* HfSe3 (P21/m): ensemble Monte Carlo (on r2SCAN's valleys corrected by HSE06) (remark: with couplings borrowed from higher states) electron mobility along the field by Monte Carlo 150 cm²/(V s), mean energy of electrons at 100 kV/cm 0.076 eV, mean velocity of electrons over their first 50 nm at 100 kV/cm 0.99 10⁷ cm/s, drift velocity of electrons at 100 kV/cm 0.99 10⁷ cm/s
* ordered Sr<sub>0.5</sub>Ca<sub>0.5</sub>P (No. 189): ensemble Monte Carlo (on r2SCAN's valleys corrected by HSE06) electron mobility along the field by Monte Carlo 250 cm²/(V s)